First-principles data

When the gas-phase dissociative electron attachment e⁻ + GeMe2(SiH3) → GeMe2 + SiH3⁻ is calculated with PBE0-D3(BJ)//ωB97X-D3(BJ) (remark: not checked against measurements; a structure keeps a stray imaginary mode), the thermochemical onset at 0 K is 0.69 eV.
When the gas-phase ion-pair formation e⁻ + CF3CF=CH2 → CF3CFCH⁺ (rearranged) + H⁻ + e⁻ (parent molecule: 2,3,3,3-tetrafluoropropene) is calculated with PBE0-D3(BJ)//ωB97X-D3(BJ) (remark: not checked against measurements), the thermochemical onset at 0 K is 11.89 eV.